First-principles data

N12 gives Rb$_{2}$AgAuTe$_{2}$ (space group #187) a bulk elastic modulus of 26 GPa.
LDA gives clausthalite (PbSe) a bulk elastic modulus of 59 GPa. In the lab, PbSe (Fm-3m) shows a bulk modulus of 54 GPa (cubic, from single-crystal elastic constants).
PET-OMat-S (machine-learned potential) gives Na6H4IBr (space group C2/m) a bulk elastic modulus of 17 GPa.
r2SCAN predicts that ZnInGa (space group #129) has a bulk elastic modulus of 55 GPa.
PBEsol gives ordered Rb$_{0.75}$K$_{0.25}$H (space group #65) a bulk elastic modulus of 13 GPa.
PBEsol predicts that In2GaAl2Sb5 (space group R3m) has a bulk elastic modulus of 48 GPa.
PBEsol gives Hf$_{4}$Nb$_{3}$ (space group #139) a bulk elastic modulus of 127 GPa.
MACE-MPA-0 (machine-learned potential) predicts that Hf$_{3}$In$_{2}$Al (space group #123) has a bulk elastic modulus of 108 GPa.